Calculations on a single Ru adatom on W(110) with r2SCAN+rVV10 yield a shortest distance to an W atom at the transition state of the lowest-barrier hop of 2.34 Å, a hTS of the easiest hop (zero at the clean surface's outermost atom) of 1.85 Å, a net atomic charge from Bader analysis at the saddle of the easiest hop of -0.55 e and a Hirshfeld spin moment (absolute value) of the diffusing adatom at the top of the lowest hopping barrier of 0.00 μB.